Al incorporated on the B sublattice (AlB) in cubic LaRh$_{3}$B in Pm$\bar{3}$m, #221 (25% Al) was studied in PBEsol, where its density of states within about 0.4 eV of the Fermi energy equals 0.643 states/eV per atom.

Within PET-OMat-S (machine-learned potential), a neutral Se-on-Te antisite (site 1 of 2) in W2MoSe2Te4 in P-6m2 (36-atom cell, from the pure elements) (remark: doubtful: it includes the strain energy of another functional's geometry) is found to have an E$_{f}$ of -0.76 eV.

Mo incorporated on the Cu sublattice (MoCu) in delafossite LaCuO$_{2}$ (1 in 8) was studied in r2SCAN (remark: doubtful: differences from other cells or methods may come from unequal k-meshes, smearings or other settings), where its largest on-site spin moment equals 2.457 μ_B.

A (010) slab of orthorhombic RhPd$_{5}$ in Cmmm, #65 (11.6 Å film) was studied in HISS, where its calculated band gap equals 0.00 eV.

tetragonal platinum in I4/mmm, #139 was studied in r²SCAN+SOC, where its density of states within about 0.4 eV of the Fermi energy equals 1.376 states/eV per atom.

A (100) slab of tetragonal HfTaGe in P4/nmm, #129 (9.5 Å film) was studied in r2SCAN, where its average distance from each atom to its closest neighbor equals 2.733 Å, its slab thickness between the outermost nuclei equals 7.832 Å and its smallest interatomic separation equals 2.707 Å.

Within LDA, a (100) slab of orthorhombic YCoSn in Pnma, #62 (7.2 Å film) is found to have a density of states within about 0.2 eV of the Fermi energy of 0.682 states/eV per atom.

Within r2SCAN, a (10$\bar{1}$0) slab of trigonal Mo$_{2}$Zn in P$\bar{3}$m1, #164 (11.5 Å film) is found to have an average distance from each atom to its closest neighbor of 2.528 Å, a slab thickness between the outermost nuclei of 9.774 Å and a smallest interatomic separation of 2.401 Å.

Ti2NbAl5 in I4/mmm was studied in HSE06, where its density of states within about 0.2 eV of the Fermi energy equals 0.428 states/eV per atom.

tetragonal Sc$_{2}$NbZn in P4/mmm, #123 was studied in N12 (remark: without LO-TO splitting), where its highest-frequency Γ mode without LO–TO splitting equals 222 cm⁻¹.

Within PET-OMAD-S (machine-learned potential), monoclinic ordered MgSn$_{0.5}$Ge$_{0.5}$N$_{2}$ in Pc, #7 is found to have a Voigt–Reuss–Hill shear modulus of 70.50 GPa, a Young's modulus (Voigt–Reuss–Hill average) of 180.7 GPa, a highest zone-center phonon frequency of the computed cell of 707.0 cm⁻¹, an energy of mixing ΔE$_{mix}$ (reference states: MgGeN$_{2}$ and MgSnN$_{2}$, both in space group Pna21) of 3.963 meV/atom, a Voigt-Reuss-Hill Poisson ratio ν$_{VRH}$ of 0.281 and a longitudinal wave velocity of the polycrystalline aggregate of 6.959 km s⁻¹.

Within PBEsol, the neutral Ge vacancy (VGe) (site 1 of 2) in a sheet of ordered Sn$_{0.5}$Ge$_{0.5}$Se (32-atom cell) is found to have a z$_{max}$ − z$_{min}$ of the atomic positions of 3.132 Å, a mean outward displacement of first-shell atoms from the defect site of 0.137 Å and a maximum displacement of a host atom from its unrelaxed position of 0.320 Å.